W on Hf's site next to interstitial H in HfZrO4 in Pc (polar orthorhombic phase, Hf and Zr in alternate (001) planes, charge 0, spin 1/2, about C1 symmetry, nucleus: O with 1 H at 2.08 Å, 1 W at 2.12 Å, 2 Zr at 2.14 to 2.32 Å and 1 Hf at 2.15 Å, 2.12 Å from the atom with the most spin) was studied in DD-PBE0 on HSE06 geometries, where its isotropic hyperfine interaction with the oxygen-17 nucleus equals 3.15 MHz, its anisotropic ¹⁷O hyperfine coupling constant b (A∥ = a + 2b) equals -3.81 MHz, its ¹⁷O nuclear quadrupole coupling e²Qq/h equals -3.67 MHz and its Voronoi spin population of the atom equals 0.022 electrons.
The (Ca_Ga + Cl_O) complex in beta-gallium oxide (charge +2, spin 1, on the Ga site with 4 O at a mean 1.84 Å and the O site with 3 Ga at a mean 1.91 Å, about C1 symmetry, nucleus: O with 2 Ga at 1.85 to 1.90 Å and 1 Ca at 2.15 Å, 3.83 Å from the atom with the most spin) was studied in r²SCAN on HSE06 geometries (remark: in a test radical the isotropic part was over 25% off the all-electron value), where its isotropic hyperfine interaction with the oxygen-17 nucleus equals -49.8 MHz and its anisotropic ¹⁷O hyperfine coupling constant b (A∥ = a + 2b) equals -35.2 MHz.
The (Sn_Hf + Cuᵢ) complex in m-hafnium oxide (charge +2, spin 1/2, about C1 symmetry, nucleus: O with 1 Cu at 1.91 Å and 3 Hf at 2.15 to 2.21 Å, 1.91 Å from the atom with the most spin) was studied in r²SCAN on HSE06 geometries (remark: in a test radical the isotropic part was over 25% off the all-electron value), where its isotropic hyperfine interaction with the oxygen-17 nucleus equals -43.4 MHz and its anisotropic ¹⁷O hyperfine coupling constant b (A∥ = a + 2b) equals -18.5 MHz.
Within r²SCAN on HSE06 geometries, the (Y_Al + Oᵢ) complex in α-alumina (charge -1, spin 1/2, about C1 symmetry, nucleus: O with 2 Al at 1.85 Å, 1 O at 1.86 Å and 1 Y at 2.18 Å, part of the defect, 1.86 Å from the atom with the most spin) (remark: this charge is never the stable one; in a test radical the isotropic part was over 25% off the all-electron value) is found to have an isotropic hyperfine interaction with the oxygen-17 nucleus of -122 MHz and an anisotropic ¹⁷O hyperfine coupling constant b (A∥ = a + 2b) of -75.3 MHz.
Within DFT-HSE06, a Bi_Ti center in anatase (titanium dioxide) (charge 0, spin 1/2, about D2d symmetry, nucleus: O with 2 Ti at 1.97 to 1.99 Å and 1 Bi at 2.18 Å, 2.18 Å from the atom with the most spin, mean of 2 alike) (remark: this charge is never the stable one) is found to have an isotropic hyperfine interaction with the oxygen-17 nucleus of -25.3 MHz, an anisotropic ¹⁷O hyperfine coupling constant b (A∥ = a + 2b) of -18.9 MHz, a ¹⁷O nuclear quadrupole coupling e²Qq/h of 3.70 MHz, an EFG asymmetry parameter η of 0.47, a Voronoi spin population of the atom of 0.114 electrons and a s-projected spin magnetization within the atom's PAW sphere of 0.004 electrons.
Within DFT-HSE06, the (Sr_Zr + Ta_Zr) complex in m-zirconia (charge 0, spin 1/2, about C1 symmetry, nucleus: O with 1 O at 2.09 Å and 4 Zr at 2.22 to 2.47 Å, 2.09 Å from the atom with the most spin) (remark: this charge is never the stable one) is found to have an isotropic hyperfine interaction with the oxygen-17 nucleus of -79.4 MHz, an anisotropic ¹⁷O hyperfine coupling constant b (A∥ = a + 2b) of -70.0 MHz, a ¹⁷O nuclear quadrupole coupling e²Qq/h of -6.52 MHz, an EFG asymmetry parameter η of 0.02, a Voronoi spin population of the atom of 0.431 electrons and a s-projected spin magnetization within the atom's PAW sphere of 0.012 electrons.
A Co_La center in A-type lanthanum oxide (charge 0, spin 2, about Cs symmetry, nucleus: O with 1 Co at 1.95 Å and 3 La at 2.48 to 2.53 Å, 1.95 Å from the atom with the most spin) was studied in DD-PBE0 on HSE06 geometries, where its isotropic hyperfine interaction with the oxygen-17 nucleus equals -10.9 MHz, its anisotropic ¹⁷O hyperfine coupling constant b (A∥ = a + 2b) equals 3.17 MHz, its ¹⁷O nuclear quadrupole coupling e²Qq/h equals -2.74 MHz and its Voronoi spin population of the atom equals 0.146 electrons.
A Pt_Ti center in tetragonal strontium titanate in No. 140 (charge -1, spin 1/2, about C1 symmetry, nucleus: O with 1 Ti at 1.79 Å, 1 Pt at 2.17 Å and 3 Sr at 2.54 to 2.77 Å, 2.17 Å from the atom with the most spin) was studied in DFT-HSE06 (remark: some of the distortion may be the host's own), where its isotropic hyperfine interaction with the oxygen-17 nucleus equals -134 MHz, its anisotropic ¹⁷O hyperfine coupling constant b (A∥ = a + 2b) equals -16.2 MHz, its ¹⁷O nuclear quadrupole coupling e²Qq/h equals -2.67 MHz, its EFG asymmetry parameter η equals 0.20, its Voronoi spin population of the atom equals 0.110 electrons and its s-projected spin magnetization within the atom's PAW sphere equals 0.015 electrons.
The (Al_Si + Hᵢ) complex in zircon-type hafnium silicate (charge -1, spin 1/2, about C1 symmetry, nucleus: O with 1 Al at 1.75 Å, 1 H at 1.90 Å and 2 Hf at 2.04 to 2.20 Å, 1.9 Å from the atom with the most spin) was studied in DFT-HSE06 (remark: this charge is never the stable one), where its isotropic hyperfine interaction with the oxygen-17 nucleus equals -62.1 MHz, its anisotropic ¹⁷O hyperfine coupling constant b (A∥ = a + 2b) equals -20.4 MHz, its ¹⁷O nuclear quadrupole coupling e²Qq/h equals 0.82 MHz, its EFG asymmetry parameter η equals 0.74, its Voronoi spin population of the atom equals 0.118 electrons and its s-projected spin magnetization within the atom's PAW sphere equals 0.008 electrons.
Within r²SCAN on HSE06 geometries, the (Ag_Zn + Na_Zn) complex in wurtzite zinc oxide in No. 186 (charge -1, spin 1/2, about Cs symmetry, nucleus: O with 4 Zn at 1.96 to 1.98 Å, 4.9 Å from the atom with the most spin, mean of 2 alike) (remark: sensitive to the k-mesh; in a test radical the isotropic part was over 25% off the all-electron value) is found to have an isotropic hyperfine interaction with the oxygen-17 nucleus of -2.42 MHz and an anisotropic ¹⁷O hyperfine coupling constant b (A∥ = a + 2b) of -1.78 MHz.
Within r²SCAN on HSE06 geometries, Ga on Si's site next to P on Si's site in α-quartz SiO2 in P3221 (charge +1, spin 1/2, about C1 symmetry, nucleus: O with 1 Si at 1.60 Å and 1 Ga at 1.75 Å, 2.92 Å from the atom with the most spin) (remark: HSE06, which gave the structure, may spread the hole too far; in a test radical the isotropic part was over 25% off the all-electron value) is found to have an isotropic hyperfine interaction with the oxygen-17 nucleus of -8.93 MHz and an anisotropic ¹⁷O hyperfine coupling constant b (A∥ = a + 2b) of -18.7 MHz.
The (F_O + v_O) complex in alpha-quartz germanium dioxide in No. 152 (charge 0, spin 1/2, about C1 symmetry, nucleus: O with 2 Ge at 1.73 to 1.78 Å, 1.78 Å from the atom with the most spin, the lower in isotropic coupling's size of 2 such) was studied in r²SCAN on HSE06 geometries (remark: this charge is never the stable one; in a test radical the isotropic part was over 25% off the all-electron value), where its isotropic hyperfine interaction with the oxygen-17 nucleus equals -29.6 MHz and its anisotropic ¹⁷O hyperfine coupling constant b (A∥ = a + 2b) equals -8.25 MHz.
P on Si's site next to P on Si's site in ZrSiO4 in I41/amd (charge +1, spin 1/2, about Cs symmetry, nucleus: O with 1 Si at 1.61 Å and 2 Zr at 2.18 to 2.21 Å, 2.18 Å from the atom with the most spin) was studied in DFT-HSE06 (remark: this charge is never the stable one), where its isotropic hyperfine interaction with the oxygen-17 nucleus equals 6.44 MHz, its anisotropic ¹⁷O hyperfine coupling constant b (A∥ = a + 2b) equals -2.04 MHz, its Voronoi spin population of the atom equals 0.041 electrons, its s-projected spin magnetization within the atom's PAW sphere equals -0.001 electrons and its local p-channel spin population (PAW-sphere projection) equals 0.002 electrons.
Within DFT-HSE06, the (Sc_Mg + Hᵢ) complex in rock-salt magnesium oxide (charge +1, spin 1/2, about C3v symmetry, nucleus: O with 1 H at 1.98 Å, 5 Mg at 2.08 to 2.23 Å and 1 Sc at 2.13 Å, 1.98 Å from the atom with the most spin, mean of 3 alike) (remark: this charge is never the stable one) is found to have an isotropic hyperfine interaction with the oxygen-17 nucleus of -56.0 MHz, an anisotropic ¹⁷O hyperfine coupling constant b (A∥ = a + 2b) of -16.7 MHz, a ¹⁷O nuclear quadrupole coupling e²Qq/h of 0.43 MHz, an EFG asymmetry parameter η of 0.04, a Voronoi spin population of the atom of 0.097 electrons and a s-projected spin magnetization within the atom's PAW sphere of 0.007 electrons.
C on N's site next to O on N's site in Si2N2O in Cmc21 (charge +1, spin 1/2, about C1 symmetry, nucleus: O with 2 Si at 1.62 Å, 2.82 Å from the atom with the most spin) was studied in DD-PBE0 on HSE06 geometries, where its isotropic hyperfine interaction with the oxygen-17 nucleus equals -5.57 MHz, its anisotropic ¹⁷O hyperfine coupling constant b (A∥ = a + 2b) equals -3.37 MHz, its ¹⁷O nuclear quadrupole coupling e²Qq/h equals -5.23 MHz and its Voronoi spin population of the atom equals 0.019 electrons.
Within PBEsol on HSE06 geometries, the (N_O + Zn_Sn) complex in rutile tin dioxide in No. 136 (charge 0, spin 1/2, about C1 symmetry, nucleus: O with 1 N at 1.34 Å, 1 Zn at 2.15 Å and 1 Sn at 2.27 Å, part of the defect, 1.34 Å from the atom with the most spin) is found to have an isotropic hyperfine interaction with the oxygen-17 nucleus of -18.6 MHz, an anisotropic ¹⁷O hyperfine coupling constant b (A∥ = a + 2b) of -43.2 MHz and a Voronoi spin population of the atom of 0.253 electrons.